First-principles data

3C-SiC (F-43m), Fe_{Si}, charge state -1, 5 unpaired electrons, free-carrier scattering neglected by PBEsol (partly with r2SCAN force constants) + T-matrix and Boltzmann transport (remark: the same calculation in r2SCAN missed its lab check on dopants that give free carriers; the defect's scattering is probably a little low; leaves out scattering by the defect's spin or reorientation; may not be converged in the phonon mesh) → n_defect for a 10% reduction in κ_L at room temperature 4.9e+18 cm⁻³, n_defect for a 50% reduction in κ_L at room temperature 1e+20 cm⁻³
cubic C (Fd-3m), Al_{i}, defect charge -1, carrier-phonon scattering not included by HSE06 (partly with r2SCAN force constants) + T-matrix and Boltzmann transport (remark: the same calculation in r2SCAN missed its lab check on dopants that give free carriers; from a small supercell, whose images affect the defect strongly) → n_defect for a 10% reduction in κ_L at room temperature 9.9e+17 cm⁻³, n_defect for a 50% reduction in κ_L at room temperature 1.3e+19 cm⁻³
zincblende InP, Bi_{In}, uncharged by r2SCAN + T-matrix and Boltzmann transport (remark: this method missed its lab check) → n_defect for a 10% reduction in κ_L at room temperature 6.1e+17 cm⁻³, n_defect for a 50% reduction in κ_L at room temperature 1.8e+19 cm⁻³
wurtzite GaN, Sb_{Ga}, neutral charge state, isotropic average by HSE06 (partly with r2SCAN force constants) + T-matrix and Boltzmann transport (remark: the same calculation in r2SCAN missed its lab check) → n_defect for a 10% reduction in κ_L at room temperature 3e+18 cm⁻³, n_defect for a 50% reduction in κ_L at room temperature 5.1e+19 cm⁻³
wurtzite AlN, Ga_{Al}, neutral charge state, isotropic average by PBEsol (partly with r2SCAN force constants) + T-matrix and Boltzmann transport (remark: the same calculation in r2SCAN missed its lab check) → n_defect for a 10% reduction in κ_L at room temperature 7.6e+18 cm⁻³, n_defect for a 50% reduction in κ_L at room temperature 1.2e+20 cm⁻³
zinc-blende GaAs (F-43m), interstitial H, charge +1, no free-carrier scattering by HSE06 (partly with r2SCAN force constants) + T-matrix and Boltzmann transport (remark: the same calculation in r2SCAN missed its lab check on dopants that give free carriers; the defect's scattering is probably a little low; from a small supercell, whose images affect the defect strongly; rough, as an atom is too loosely held to be harmonic) → n_defect for a 10% reduction in κ_L at room temperature 9.9e+18 cm⁻³, n_defect for a 50% reduction in κ_L at room temperature 1.9e+20 cm⁻³